Calculated properties

At the MACE-MPA-0 (machine-learned potential) level, the Ag_{Cd} defect in CdAl2Te4 in I4_1/amd (sublattice concentration 1/4) shows a substitution energy of 0.60 eV.
At the rev-vdW-DF2 level, the Ga_{Ge} defect (site 1 of 3) in Ge3Si7 in Cm (sublattice concentration 1/9) (remark: doubtful: the cell isn't fully relaxed) shows a substitution energy of 0.45 eV.
At the vdW-DF2 level, Cu substituting for Zn in CsCl-type LaZn in Pm-3m (1 in 16) (remark: doubtful: it includes the strain energy of another functional's geometry) shows a substitution energy of 0.65 eV.
According to DFT-PBE, the As_{Se} defect in Mg6S5Se in P3m1 (sublattice concentration 1/4) (remark: doubtful: it includes the strain energy of another functional's geometry) has a substitution energy of 2.81 eV.
According to rSCAN, the Na_{Ca} defect (next to 1 Bi, 8 Ca and 4 In) in Ca4InBi in P4mm (sublattice concentration 1/16) (remark: doubtful: it includes the strain energy of another functional's geometry) has a substitution energy of 0.63 eV.
According to DFT-PBEsol, the Sb_{As} defect (site 2 of 2) in Al4PAs3 in Amm2 (sublattice concentration 1/12) has a substitution energy of 0.90 eV.
At the DFT-PBE level, Ta substituting for Mo (site 3 of 3) in WMo3S6Se2 in Cm (1 in 6) (remark: doubtful: it includes the strain energy of another functional's geometry) shows a substitution energy of -0.49 eV.
At the DFT-PBEsol level, the In_{Si} defect in hexagonal molybdenum disilicide (sublattice concentration 1/18) shows a substitution energy of 2.08 eV.
At the SCAN level, the Ba_{Lu} defect in LuSc2N3 in C2/m (sublattice concentration 1/5) (remark: doubtful: it includes the strain energy of another functional's geometry) shows a substitution energy of 7.29 eV.
At the DFT-PBEsol level, the Al_{Sn} defect (site 2 of 2) in PbSn2C3 in P3m1 (sublattice concentration 1/8) shows a substitution energy of -0.53 eV.
According to PET-OMat-S (machine-learned potential), the Ag_{Li} defect in Li (lithium metal) in Im-3m (sublattice concentration 1/54) has a substitution energy of -0.60 eV.
At the DFT-PBE level, the Bi_{Hf} defect in Mg2GeHfO6 in R3 (sublattice concentration 1/4) (remark: doubtful: it includes the strain energy of another functional's geometry) shows a substitution energy of 8.41 eV.
According to DFT-PBEsol, the O_{N} defect (site 2 of 3) in HfZrTiN3 in C2 (sublattice concentration 1/15) has a substitution energy of -1.54 eV.
At the r²SCAN+D3(BJ)-ATM level, the Sn_{P} defect in InPS4 in I-4 (sublattice concentration 1/5) shows a substitution energy of 1.47 eV.
At the DFT (LDA) level, Ni substituting for Co in fluorite-type CoSi2 in Fm-3m (1 in 8) shows a substitution energy of 0.11 eV.
According to DFT-PBE, the P_{O} defect (site 6 of 6) in InGa3O6 in Cm (sublattice concentration 1/18) has a substitution energy of 4.73 eV.
At the r²SCAN+D3(BJ)-ATM level, the In_{Ge} defect in Th2SiGeO8 in I-4m2 (sublattice concentration 1/4) (remark: doubtful: it includes the strain energy of another functional's geometry) shows a substitution energy of 3.69 eV.
According to PBEsol+D3(BJ), the Au_{Zn} defect (site 1 of 2) in CdZn2In2O6 in R3m (sublattice concentration 1/8) (remark: doubtful: it includes the strain energy of another functional's geometry) has a substitution energy of 4.23 eV.
According to PET-OMat-S (machine-learned potential), the Si_{Ga} defect in InGaAl2O6 in R3 (sublattice concentration 1/4) has a substitution energy of -0.47 eV.
At the DFT-PBE level, F substituting for O (site 4 of 4) in Ba2SrHf3O9 in Cmmm (1 in 18) shows a substitution energy of 1.21 eV.
According to PBE+D3(BJ), the Br_{Cl} defect in CaCl2 (calcium chloride) in R-3m (sublattice concentration 1/32) has a substitution energy of 0.42 eV.
At the DFT-PBEsol level, the Si_{Al} defect in L10 titanium aluminide (sublattice concentration 1/16) shows a substitution energy of -0.57 eV.
According to DFT-PBEsol, the Pb_{Ti} defect in a sheet of TiBr3 (titanium tribromide) (sublattice concentration 1/8) has a substitution energy of 1.63 eV.
According to SevenNet-l3i5 (machine-learned potential), the Fe_{Co} defect (site 3 of 3) in Co3NiB2 in Cmmm (sublattice concentration 1/18) has a substitution energy of -0.19 eV.
According to RPBE, the S_{N} defect (next to 6 Y) in Y2Sc2AlN5 in R3m (sublattice concentration 1/15) (remark: doubtful: it includes the strain energy of another functional's geometry) has a substitution energy of 0.98 eV.
At the DFT-PBE level, the Sb_{Ta} defect (site 1 of 2) in TaSiC2 in P3m1 (sublattice concentration 1/8) shows a substitution energy of 3.70 eV.
According to DFT-PBEsol, the Tl_{Ba} defect in cubic barium stannate (sublattice concentration 1/8) has a substitution energy of 6.34 eV.
At the PBE+D3(BJ) level, the Sb_{Se} defect (site 2 of 4) in In3GaSe4 in P3m1 (sublattice concentration 1/16) shows a substitution energy of 1.98 eV.
At the DFT-PBEsol level, the Sc_{Sr} defect in SrHfC3N6 in R3 (sublattice concentration 1/4) shows a substitution energy of 1.56 eV.
According to DFT-PBEsol, Ga substituting for Ge (site 3 of 3) in Ge3SiO8 in Pmmm (1 in 12) has a substitution energy of 1.22 eV.
According to SevenNet-0 (machine-learned potential), Br substituting for S (site 2 of 2) in Pt2S2SeTe in P3m1 (1 in 8) (remark: doubtful: it includes the strain energy of another functional's geometry) has a substitution energy of 0.00 eV.
At the DFT-PBE level, the In_{Sn} defect in SnGe4Si in P3m1 (sublattice concentration 1/4) (remark: doubtful: it includes the strain energy of another functional's geometry) shows a substitution energy of 0.23 eV.